First-principles data

[HSE06] triclinic WFe2Li4TeO12 (P1): calculated electronic band gap Eg with SOC included = 1.46 eV
[r2SCAN] cubic ZnKFr2F6 (Fm-3m): calculated electronic band gap Eg with SOC included = 0.00 eV
[HSE06] hexagonal hafnium tribromide (P63/mcm): calculated electronic band gap Eg with SOC included = 0.00 eV
[r2SCAN] tetragonal Rh2MoW (I4/mmm): calculated electronic band gap Eg with SOC included = 0.00 eV